First-principles data

## cubic AgCl(100)/tetragonal SrWO4(001) heterostructure
r2SCAN+rVV10 with HSE06 band edges results
valence band lineup (film measured from the substrate): 1.83 eV
conduction band lineup (film measured from the substrate): -1.76 eV